DFT results

We ran DFT-PBEsol on GdSnN (space group P4/nmm) (at 2 gigapascals) and found that its lowest zone-center optical phonon frequency (negative if imaginary) is 43.93 cm^-1.
We ran DFT-r2SCAN on BeOsSn (space group I4mm) and found that its lowest zone-center optical phonon frequency (negative if imaginary) is 118.7 cm^-1.
We ran PET-OMat-S (machine-learned potential) on NaGaS₂ (space group P3̄m1) and found that its lowest zone-center optical phonon frequency (negative if imaginary) is 106.6 cm^-1.
When AlBP2 (space group P3m1) (at 3 GPa) is calculated with DFT-PBEsol, the lowest zone-center optical phonon frequency (negative if imaginary) is 112.7 cm^-1, the Tr(κ_L)/3 at room temperature is 62.30 W m⁻¹ K⁻¹, the phonon thermal conductivity κ_ph in the plane normal to c at room temperature is 67.27 W m⁻¹ K⁻¹, the c-axis phonon thermal conductivity κ_ph at room temperature is 52.37 W m⁻¹ K⁻¹ and the directionally averaged lattice thermal conductivity at room temperature without isotope scattering is 63.25 W m⁻¹ K⁻¹.
When CaTiIr₂Ge (space group I4̄m2) is calculated with PET-OMat-S (machine-learned potential), the lowest zone-center optical phonon frequency (negative if imaginary) is 110.0 cm^-1.
We ran DFT-PBEsol on In₃Zn (space group Pm3̄m) and found that its lowest zone-center optical phonon frequency (negative if imaginary) is 49.33 cm^-1.
We ran DFT-PBEsol on Ga₃In₂S₂ (space group R3̄m) and found that its lowest zone-center optical phonon frequency (negative if imaginary) is -80.56 cm^-1.
We ran DFT-PBEsol on YScNb₂Ge₂ (space group P4mm) and found that its lowest zone-center optical phonon frequency (negative if imaginary) is 114.7 cm^-1.
We ran DFT-PBEsol on Na₂MgC₂O₆ (space group R3̄m) and found that its lowest zone-center optical phonon frequency (negative if imaginary) is -148.0 cm^-1.
When CsAgCdO2 (space group C2/m) is calculated with MACE-MPA-0 (machine-learned potential), the lowest zone-center optical phonon frequency (negative if imaginary) is 30.47 cm^-1.
When ZnPb₃S₃Se (space group R3m) is calculated with MACE-MPA-0 (machine-learned potential), the lowest zone-center optical phonon frequency (negative if imaginary) is -38.65 cm^-1.
We ran DFT-r2SCAN on HfCo₂Cu (space group P4/mmm) and found that its lowest zone-center optical phonon frequency (negative if imaginary) is 147.8 cm^-1.